Simulation summary

H4MnO2Cl2 [C2/m, No. 12] | mBJ (remark: not the ground state) | magnetization M: 0.56 Bohr magnetons per atom
ordered Si0.125Ge0.875 [P-4m2, No. 115], +1.5% [001] uniaxial strain | MACE-MPA-0 (machine-learned potential) | E_strained − E_unstrained: 1.313 meV per atom | σ (uniaxial, tension positive): 1.251 GPa
C4H8N3O4P [P1, No. 1], P = 1.5 GPa | LMBJ (remark: doubtful) | hole effective mass mh* harmonically averaged over directions: 5.411 m_e
Ba2AgSbO6 [I4/m], +2.4% uniaxial strain along [001] | HLE17 (remark: doubtful) | hole effective mass mh* harmonically averaged over directions: 4.163 m_e